First-principles data

r2SCAN run on amorphous gallium zinc oxide with an atomic Ga:Zn ratio of 1:2, metal atom (of those within 4 Å) whose 1s level changes most at interstitial H (charge +1) (remark: such values missed their lab check; a learned potential made the glass; most sites include a lasting rearrangement of the glass) finished: average absolute value of e²qQ/h (C_Q) for ⁷¹Ga at 10 such sites occupied by gallium = 16.1 MHz, smallest magnitude of the ⁷¹Ga quadrupole coupling constant C_Q over 10 sites where the metal is Ga = 9.1 MHz, absolute ⁷¹Ga C_Q (highest of 10 sites where that metal is Ga) = 36.9 MHz, site-to-site variation (1σ) in the magnitude of the ⁷¹Ga nuclear quadrupole coupling constant C_Q among 10 gallium sites = 8.4 MHz
LAK on r²SCAN geometries run on amorphous gallium zinc oxide with an atomic Ga:Zn ratio of 1:1, metal with a share of the trapped electrons at an O vacancy (charge 0) (remark: such values missed their lab check; a learned potential made the glass; some sites include a lasting rearrangement of the glass) finished: average absolute value of e²qQ/h (C_Q) for ⁷¹Ga at 38 such sites occupied by gallium = 23.6 MHz, smallest magnitude of the ⁷¹Ga quadrupole coupling constant C_Q over 38 sites where the metal is Ga = 11.3 MHz, absolute ⁷¹Ga C_Q (highest of 38 sites where that metal is Ga) = 55.2 MHz, site-to-site variation (1σ) in the magnitude of the ⁷¹Ga nuclear quadrupole coupling constant C_Q among 38 gallium sites = 8.9 MHz